compound	symmetry	case	theory	remark	maximum zone-center phonon frequency (no LO-TO splitting) [1/cm]
Pd₅Au	P4/mmm	-	EAM (force field)	without LO-TO splitting	204
YZnSn2	P4/nmm	-1% biaxial strain in the (001) plane	DFT-HSE06	without LO-TO splitting	188
Ti₄Al₃	P6/mmm	applied [11̄00]–[0001] shear of +1.5%	DFT-r2SCAN	without LO-TO splitting	502
fergusonite LuNbO₄	-	-	DFT-PBEsol	without LO-TO splitting	800
FeAl	Imma	+3% biaxial strain in the (001) plane	DFT-PBEsol	without LO-TO splitting	379
Pb3SnS4	C2/m	+0.75% biaxial strain in the (001) plane	DFT-PBEsol	without LO-TO splitting	230
InAlCl6	C2	+1% biaxial strain in the (001) plane, other dimensions held	HSE06+D3	without LO-TO splitting	374
chalcopyrite CdSnP₂	-	-	PET-OMAD-S (machine-learned potential)	without LO-TO splitting	339